r2SCAN predicts that ordered Cd₀.₅Hg₀.₅Se (Cm, no. 8) has an average volume per atom of 29.3 Å³ per atom. HISS+SOC gives IrBiSb (P21/c) a calculated band gap of 0.48 eV. r2SCAN gives Sc₃SiSnZn₄ (P-6, no. 174) a density of states within about 0.4 eV of the Fermi energy of 0.372 states/eV per atom, a GH of 63.69 GPa, an aggregate Young's modulus Y (VRH) of 155.5 GPa, an energy relative to the composition-weighted average of Sc₃Zn₄Si₂ and Sc₃Zn₄Sn₂ in their P-62m forms of 5.581 meV per atom, a Voigt-Reuss-Hill Poisson ratio ν_VRH of 0.221 and an isotropic aggregate VP of 5.596 km s⁻¹. rVV10 gives a neutral Ga vacancy (V_Ga) (site 3 of 5) in ordered In₀.₃₇₅Ga₀.₆₂₅Se (P3m1, no. 156) (calculated in a cell of 64 atoms) (remark: doubtful: the moment doesn't fit the electron count, so bands are partly filled on this k-mesh) a total magnetization of the cell of 0.519 μ_B and a largest single-site spin moment (m_max) of 0.045 μ_B. BEEF-vdW predicts that K2IrO4 (C2/m) has a net magnetic moment μ of 0.14 μ_B/atom. r2SCAN gives a neutral Yb vacancy (V_Yb) in Cu₂LiP₂Yb (P-3m1, no. 164) (calculated in a cell of 24 atoms) an average outward relaxation of the first-neighbor shell around the defect of -0.040 angstrom and a maximum atomic displacement in the host lattice of 0.307 angstrom. DD-RSH-CAM gives MgCaO2 (Pmmn) a calculated band gap of 7.43 eV. r2SCAN+rVV10 gives Cl₆MgMn₂ (C2/m, no. 12) (remark: not the ground state) an average volume per atom of 22.4 Å³ per atom.